Computed values

| compound | symmetry | case | functional | remark | result |
|---|---|---|---|---|---|
| Cs₂NaTiBr₆ (cesium sodium titanium bromide) | Fm3̄m | (110) face, film thickness 11.5 Å | DFT (r2SCAN) | - | E_vac − E_VBM 4.81 eV |
| ZnHg₇Se₄Te₄ | P3m1 | - | PET-OMAD-S+D3(BJ) (machine-learned potential) | - | average volume per atom 29.6 Å3/atom |
| Zr₂TaSe₅Te | Cm | - | r2SCAN+D3(BJ) | - | electronic density of states near the Fermi level (within about 0.2 eV) 0.354 states/eV per atom |
| Zr₂TaGe₂ (zirconium tantalum germanide) | P4/mbm | (101) face, film thickness 9.9 Å | DFT-PBEsol | - | work function Φ 3.83 eV |
| NaSe (sodium selenide) | P6₃/mmc | Sb_Se, 1/16 substitution | optB88-vdW | doubtful: it includes the strain energy of another functional's geometry | ΔE_sub 1.67 eV |
| TaTe₃ (tantalum telluride) | P2₁/m | 2D sheet, layer count 2 | PET-MAD-S 1.6+D3(BJ) (machine-learned potential) | - | cleavage energy 0.42 J m-2 |
| intermetallic Ti₈InPbSn₂ | Imm2 | - | DFT (LDA) | - | electronic density of states near the Fermi level (within about 0.4 eV) 1.077 states/eV per atom |
| HfSnGe₂O₈ | Imm2 | neutral Hf_Ge (site 1 of 2), calculated in a cell of 36 atoms | DFT (r2SCAN) | - | calculated maximum gap around the Fermi energy 2.853 eV; calculated HOMO-LUMO gap 2.853 eV |
| In₈TeS₂Se₅ | Pm | - | rVV10 | - | min. optical phonon freq. at Γ (imag. as negative) 31.30 cm-1 |
| intermetallic Zn₂In₃ | P6₃/mmc | Al_In (10-fold site), 1/18 substitution | DFT-PBEsol | - | ΔE_sub 0.23 eV |
| intermetallic LaIrAl₃ | - | (100)-oriented film, t ≈ 9 Å, outermost Al atoms replaced with Ga | DFT (r2SCAN) | - | work function Φ 3.88 eV |
| intermetallic HfTaNb | P4/nmm | - | TM | - | electronic density of states near the Fermi level (within about 0.4 eV) 1.445 states/eV per atom |
| FeGe₂ (iron germanide) | I4/mcm | Pb_Ge, 1/16 substitution | DFT-PBEsol | - | electronic density of states near the Fermi level (within about 0.4 eV) 0.573 states/eV per atom; spin polarization near the Fermi level -29.40 %; total spin magnetic moment of the cell 8.838 Bohr magnetons; largest local spin magnetic moment μ_spin 1.264 Bohr magnetons |
| ω-WB₂ | - | vanadium-for-tungsten substitution, 1/16 substitution | PBEsol+DMFT | - | long-time d-shell moment in the paramagnet (maximum over sites) 0.140 Bohr magnetons; largest equal-time local magnetic moment of any d shell 1.784 Bohr magnetons |
| Si2CGe | Fmm2 | (100) surface, 3.5 Å film | DFT (LDA) | - | electron affinity χ 4.61 eV |
| BaCa3Pd | I4mm | Ni substituting for Pd, 1 in 5 | r2SCAN+rVV10 | - | ΔE_sub 1.47 eV |
| Rb2LiInF6 | Fm-3m | Ca substituting for Rb, 1 in 8 | r2SCAN+D3(BJ) | - | calculated maximum gap around the Fermi energy 4.603 eV; calculated HOMO-LUMO gap 0.845 eV |
| intermetallic Ba₂Pd₄Zn₃Ga | P4̄m2 | neutral V_Zn (4-fold site), calculated in a cell of 30 atoms | hybrid DFT (HSE06) | - | electronic density of states near the Fermi level (within about 0.4 eV) 0.366 states/eV per atom |
| AgCu4In | F-43m | neutral Cu-on-Ag antisite, 24-atom cell | DFT-PBEsol | - | electronic density of states near the Fermi level (within about 0.4 eV) 0.352 states/eV per atom |
| MgHg₂Zn₂Se₅ (magnesium mercury zinc selenide) | I4̄m2 | (100) face, film thickness 6.2 Å | hybrid DFT (HSE06) | - | calculated minimum direct energy gap 2.010 eV |
| Zr3Fe2Au | P4/mmm | - | EAM (force field) | - | min. optical phonon freq. at Γ (imag. as negative) 65.14 cm-1 |
| Mn₂RuC₆N₆ | P3̄1m | neutral N_C, 30-atom supercell, referenced to the pure elements | PET-OMat-S (machine-learned potential) | - | ΔEf 0.07 eV |
| In7PAs4Sb2 | P1 | neutral P-on-As antisite (site 3 of 4), 28-atom cell | DFT (r2SCAN) | - | calculated HOMO-LUMO gap 0.000 eV |
| Li5CrCl8 | Cmmm | neutral Cl vacancy (next to 5 Li), 28-atom cell | SOGGA11-X | - | calculated maximum gap around the Fermi energy 3.312 eV; calculated HOMO-LUMO gap 0.000 eV; total spin magnetic moment of the cell 7 Bohr magnetons; largest local spin magnetic moment μ_spin 3.399 Bohr magnetons |
| CuCd₂InSe₄ (copper cadmium indium selenide) | Cm | (010) face, film thickness 6.3 Å | DFT-PBEsol | - | electron affinity χ 4.36 eV |
| CaLaS₂ (calcium lanthanum sulfide) | - | (110)-oriented film, slab thickness ca. 12 Å, Miller indices {100} in the underlying cubic lattice, Sr substitution at the outermost Ca positions | hybrid DFT (HSE06) | - | work function Φ 1.60 eV |
| VCoSi (vanadium cobalt silicide) | R3̄m | - | SevenNet-0 (machine-learned potential) | - | formation energy from the elements -0.25 eV atom⁻¹ |
| intermetallic SrCu | C2/m | - | DFT (r2SCAN) | - | electronic density of states near the Fermi level (within about 0.4 eV) 0.572 states/eV per atom |
| Be₂Si₂PAs₃ | C2 | - | DFT (r2SCAN) | - | calculated maximum gap around the Fermi energy 1.255 eV; calculated HOMO-LUMO gap 1.255 eV |
| Y₃CBi (100) | P4/mbm | film thickness 10.3 Å | DFT (r2SCAN) | - | average distance from each atom to its closest neighbor 2.555 angstrom; film thickness t from the outermost nuclear positions 9.801 angstrom; smallest interatomic separation 2.244 angstrom |
| Rb2NbBr2I4 | C2/m | - | hybrid DFT (HSE06) | doubtful: a missing or small moment may come from starting with too little spin, or none | electronic density of states near the Fermi level (within about 0.2 eV) 0.461 states/eV per atom |
| HfPtAl | P-62c | neutral Al vacancy, 36-atom cell | DFT-PBEsol | - | electronic density of states near the Fermi level (within about 0.4 eV) 0.483 states/eV per atom |